Computed values

## cubic MnAu$_{2}$Sn (space group Fm$\bar{3}$m), under uniaxial strain of +1.5% in the [111] direction
MS2 results
average DOS within approximately ±0.2 eV of the Fermi level: 0.264 states/eV per atom
Fermi velocity averaged over the Fermi surface: 9.063 10⁵ m/s
degree of spin polarisation around E$_{F}$: -31.20 %
largest on-site spin moment: 3.989 μB
strain energy: 0.968 meV/atom
uniaxial stress (tension positive): 1.180 GPa